Computed values

r²SCAN+rVV10 predicts that α-In$_2$Se$_3$-type monolayer Ga$_2$Se$_2$Te (Se-Ga-Se-Ga-Te, bottom to top) (the polar form is the one with its fourfold metal below, lowest form kept from a search in a 1×2 cell, on the polar form's lattice, space group Pm) (remark: not checked against measurements; only roughly relaxed, and may have returned to the polar or another known form) has an absolute value of the vacuum-level step across it of 0.68 V and a thickness between the outermost atomic planes of 8.20 angstrom.